At the PBEsol level, the band of the O-H stretch of hydrogen-bonded OH bonded to two Hf (the highest in wavenumber of 3 such; one mode per cell) at the reacting site after the step (O)2HfCl2* + H2O → (O)2HfCl(OH)* + HCl (earlier: HfCl4 binds at O-H and loses Cl as HCl, then the grafted group loses Cl as HCl to another O-H) on hydroxylated monoclinic HfO2(-111), with 2.3 terminal OH and 2.3 bridging OH per nm² (1.3 nm² cell) (remark: the product may have lower forms) shows a mean bond distance of the stretching bonds of 1.000 Å.
At the r2SCAN+rVV10 level, the band of the C-C stretch of CH3 bonded to C (mixed with the wag of CH2 bonded to C and Si; one mode per cell) at the reacting site after the step O-H* + Si(nPr)Cl3 → O-Si(nPr)Cl2* + HCl on (101) surface of α-cristobalite SiO2 with 4.9 Q³ silanols/nm² (1.6 nm² cell) (remark: the product may have lower forms) shows a mean bond distance of the stretching bonds of 1.523 Å, a Cartesian interatomic force constant along the bond of 18.4 eV/Å² and a participation of the named motion in the band of 57 %.
According to r2SCAN+rVV10, the band of the Si-H stretch of SiH bonded to three Si (one mode per cell) at the reacting site after the step SiH4(g) → SiH3* + H* (at two bonded surface atoms (bare Si and bare Si)) on otherwise H-passivated (110) surface of Si (1.3 nm² cell) (remark: the product may have lower forms) has a mean bond distance of the stretching bonds of 1.496 Å and a Cartesian interatomic force constant along the bond of 15.7 eV/Å².
At the PBEsol level, the band of the O-H stretch of hydrogen-bonded OH bonded to two Al (one mode per cell) at the reacting site before the step O-H* + Hf(OMe)4 → O-Hf(OMe)3* + MeOH on hydroxylated α-Al2O3(0001) surface with 15.3 bridging OH groups per nm² (1.4 nm² cell) shows a mean bond distance of the stretching bonds of 0.989 Å.
According to PBEsol, the band of the antisymmetric N-H stretch of NH2 bonded to Mo (mixed with the antisymmetric N-H stretch of NH2 bonded to Si; one mode per cell) at the reacting site after the step N-MoF5* + NH3 → N-MoF4(NH2)* + HF (earlier: MoF6 binds at N-H and loses F as HF; one surface proton had also moved) on β-phase Si3N4 (0001) surface with areal densities of 6.0 NH2/nm² and 6.0 NH/nm² (1.5 nm² cell) (remark: the product may have lower forms) has a mean bond distance of the stretching bonds of 1.021 Å.
At the r2SCAN+rVV10 level, the band of the Ga-O stretch of OH bonded to Ga (mixed with the antisymmetric Ga-N stretch of NH bonded to three Ga; skeletal bend at NH bonded to three Ga; 6 modes per cell) on GaN(10-10) with 1 ML OH atop surface Ga and 1 ML H atop surface N (one per site) (1.0 nm² cell) shows a mean bond distance of the stretching bonds of 1.828 Å, a Cartesian interatomic force constant along the bond of 16.4 eV/Å² and a participation of the named motion in the band of 68 %.